Computed values

Within QSGW, CsCl-type CaTe (under 1.5 GPa) is found to have a computed smallest direct gap of 0.757 eV.

Li5PSe (space group P4/mmm, No. 123) (in the Li5PS lattice) was studied in DD-PBE0, where its computed smallest direct gap equals 3.125 eV.